First-principles data

Calculations on FrLuO2 (space group P63/mmc) with r2SCAN+D3(BJ)-ATM yield a volume of 18.3 Å³ per atom.
Calculations on Mg3Rh2Cu (space group Cmmm, #65) with PET-OMat-S (machine-learned potential) yield an incompressibility of 100 GPa.
With r2SCAN+SOC, we obtain for Mg2HgZn2Se5 (space group R3m, #160) (uniaxial strain ε = +3% along [11-20]) a volume of 25.6 Å³ per atom.
Calculations on TiTaNb2Mo4 (space group R-3m) (on the lattice of TiTaW2Mo4) with HSE06 yield a DOS near E_F (about ±0.2 eV) of 0.741 states/eV per atom.
With PET-OMat-S (machine-learned potential), we obtain for Sc2InN3 (space group Immm) (at 10 GPa) a volume of 11.4 Å³ per atom.
With r2SCAN+D3(BJ), we obtain for InGa3Te2S2 (space group P3m1, #156) (shear strain of +2.25% between the [1-100] and [11-20] directions) (remark: without LO-TO splitting) a maximum zone-center phonon frequency (no LO-TO splitting) of 304 cm⁻¹.
Calculations on Ga3BP4 (space group P-4m2, #115) with GW (G₀W₀@HSE06) yield a theoretical bandgap of 1.65 eV.
Calculations on Sr4As2ClBr (space group P2/m, #10) with HISS yield a theoretical bandgap of 2.24 eV.
With HSE12s, we obtain for Si2GeSn (space group Cm) (-1% uniaxial strain along [010]) a theoretical smallest direct gap of 0.632 eV.
With r2SCAN, we obtain for MgGeN2 (space group I-42d, #122) a mass density of 4.425 g/cm3, a mean nearest-neighbour (NN) spacing of 1.923 Å, an a-axis length of 4.676 Å, a c-axis lattice parameter of 8.577 Å and a mean bond length between the Mg site and its 4 nearest neighbours of 2.081 Å. Experimentally, MgGeN2 (Pna21) has a density of 4.41 g/cm³ (X-ray density, X-ray powder diffraction).
With OFR2, we obtain for TiTa2CN2 (space group P-3m1) a DOS near E_F (about ±0.2 eV) of 0.430 states/eV per atom.
Calculations on Hf2SnPtSe8 (space group P2/m, #10) (uniaxial strain ε = +2.4% along [100]) with HSE06+D3(BJ) yield a volume of 23.4 Å³ per atom.